Calculated properties

Y diffusion along the Σ11 (113)[1-10] symmetric tilt grain boundary in fcc Rh / r²SCAN (remark: this method missed its lab check) / E(substitutional Y) − E(most stable Y state there): 0.12 eV / energy of the Y–vacancy complex on Rh sites above the most stable Y configuration there: 0.00 eV